When a defect pair of a silicon atom occupying an yttrium lattice site and interstitial hydrogen in cubic yttrium sesquioxide (q = +1, S = 1/2, 6-fold coordinated Y site with a mean O–Y distance of 2.28 Å, approximate C1 symmetry) is calculated with PBEsol on HSE06 geometries (remark: this charge is never the stable one), the summed spin population Σρ(H) is 0.24 electrons, the summed spin population Σρ(O) is 0.38 electrons, the summed spin population Σρ(Si) is 0.35 electrons and the summed spin population Σρ(Y) is 0.04 electrons. When a defect pair of a niobium atom occupying a zirconium lattice site and interstitial hydrogen in m-zirconium(IV) oxide (spin-1/2 center with charge -1 and roughly C1 symmetry) is calculated with PBEsol on HSE06 geometries, the summed spin population Σρ(H) is 0.00 electrons, the summed spin population Σρ(Nb) is 0.66 electrons, the summed spin population Σρ(O) is 0.21 electrons and the summed spin population Σρ(Zr) is 0.12 electrons. When a defect pair of a titanium atom occupying a hafnium lattice site and interstitial hydrogen in hafnium zirconate (space group Pc) (polar o-phase, alternating Hf and Zr (001) layers, charge state -3, total spin S = 1, near-C1 point symmetry) is calculated with hybrid DFT (HSE06), the summed spin population Σρ(H) is 0.02 electrons, the summed spin population Σρ(Hf) is 0.02 electrons, the summed spin population Σρ(O) is 0.22 electrons, the summed spin population Σρ(Ti) is 1.66 electrons and the summed spin population Σρ(Zr) is 0.07 electrons. When a defect pair of a lanthanum atom occupying a zirconium lattice site and interstitial hydrogen in zirconium(IV) silicate (space group I4₁/amd) (spin-1/2 center with charge +1 and roughly C1 symmetry) is calculated with DD-PBE0 on HSE06 geometries (remark: this charge is never the stable one), the summed spin population Σρ(H) is 0.00 electrons, the summed spin population Σρ(La) is 0.01 electrons, the summed spin population Σρ(O) is 1.03 electrons, the summed spin population Σρ(Si) is -0.01 electrons and the summed spin population Σρ(Zr) is -0.02 electrons.